Calculated properties

With PBEsol ΔSCF on r²SCAN+rVV10 geometries, we obtain for an F atom (bonded to Si; F-Si 1.63 Å) of intact adsorbed SiF4 on clean m-ZrO2(-111) (surface concentration Γ = 0.75 nm⁻²) (remark: not checked against measurements; at best metastable, as a reacted form is lower) a F 1s core-electron binding energy shift (ΔCEBE) relative to F bound to Si in an isolated SiF4 molecule of -4.06 eV.
With PBEsol ΔSCF on r²SCAN+rVV10 geometries, we obtain for an F atom (in F5W; bonded to W) of the adsorbed product of the step O-H* + WF6 → O-WF5* + HF on amorphous Al2O3 with 7.2 OH per nm² (coverage 0.90 per nm²) (remark: not checked against measurements; one small patch, and a learned potential made the glass; the surface is metastable, as it has a lower form; the product may have lower forms; less sure, as electrons probably drifted into a level that the hole pulls down) a F 1s core-electron binding energy shift (ΔCEBE) relative to F bound to W in an isolated WF6 molecule of -3.01 eV.
Calculations on an F atom (bonded to C; one of 3 alike) of intact adsorbed CF3COOH on clean m-HfO2(-111) (surface concentration Γ = 0.76 nm⁻²) with HSE06 ΔSCF on r²SCAN+rVV10 geometries (remark: not checked against measurements; at best metastable, as a reacted form is lower; a bond of the surface opens) yield a F 1s core-electron binding energy shift (ΔCEBE) relative to F bound to C in an isolated CF3COOH molecule of -1.73 eV.
Calculations on Ge_Y–F_O in cubic yttrium sesquioxide (No. 206) (charge +2, on the Y site with 6 O at 2.25 to 2.33 Å, atom: F with 3 Y at 2.26 to 2.32 Å, 4 O at 2.77 to 2.91 Å and 1 Ge at 2.89 Å, part of the defect) with PBEsol ΔSCF on r²SCAN geometries (remark: such values missed their lab check, which had only other elements) yield a F 1s binding energy minus that of fluorine substituting for oxygen in charge state +1 of -0.19 eV.